With r²SCAN, we obtain for the sodium calcium zirconium nitride Na9CaZr24N36 (space group P2/m, #10) a crystallographic density D_x of 5.22 g cm⁻³, a decomposition energy ΔE_d (compound minus competing phases) of 36 meV/atom, an E_coh per atom of 6.18 eV per atom and an electronic density of states at the Fermi level N(E_F) of 0.22 per eV per atom.